Computed values

CrIrTe (Cmcm) (at 6 GPa) was studied in MN12-SX, where its density of states within about 0.2 eV of the Fermi level equals 0.194 states/eV per atom.
Within BEEF-vdW, EuCuAs (I41md, tetragonal) (remark: doubtful: it includes the strain energy of another functional's geometry) is found to have a formation energy of -0.78 eV per atom.